r2SCAN predicts that D022 VAl₃ has a calculated density of 3.79 g/cm^3, an energy relative to competing phases of -108 meV atom⁻¹, an energy of cohesion of 4.20 eV atom⁻¹ and a DOS(EF) of 0.17 per eV per atom.